Simulation summary

Crystal	Space group	Case	Theory	Remark	Result
amorphous indium-gallium oxide (1:5 In:Ga)	-	Ga atom (bonded to 5 O; 3.98 Å from the defect) at interstitial H (charge -1; as H on metal; nearest metals Ga at 1.7 Å, In at 1.8 Å, Ga at 2.3 Å, In at 2.8 Å and Ga at 3.6 Å)	LAK on r2SCAN geometries	such values missed their lab check; a learned potential made the glass; usually not the lowest form at this charge	quadrupole coupling C_Q of ⁷¹Ga -15.3 MHz
monoclinic ZrO₂	-	complex formed by La on the Zr site and a vacancy on the O sublattice, charge +2, spin 1/2, on the O site with 3 Zr at a mean 2.09 Å, about C1 symmetry, nucleus: Zr with 7 O at 2.04 to 2.62 Å, 2.62 Å from the atom with the most spin	PBEsol on HSE06 geometries	the isotropic part is numerically unsure by about 3 MHz; the isotropic part lacks core polarization	isotropic ⁹¹Zr hyperfine coupling a 2.63 MHz
reaction Al(CH3CH(CH2)CH3)3* → Al(CH3CH(CH2)CH3)2* + CH3CH(CH2)CH3* on Al-terminated RuAl(100) precovered with 1.9 (EtCp) per nm²	-	slab cell with a surface area of 1.61 nm²	RPBE//rev-vdW-DF2	counts from the reactant's rearranged layer; the top may be too high, as its layer is in a higher form than the reactant's; the search may have missed a lower arrangement of the layer; the clean surface was searched harder than the layer; it binds differently on the clean surface	energy of the transition state less that on the clean surface, both relative to the gas 1.74 eV
Ta4N5	I4/m	Ru on Ta's site	PBEsol on r2SCAN geometries	not checked against measurements	solution energy (against bulk Ru and bulk Ta) 4.04 eV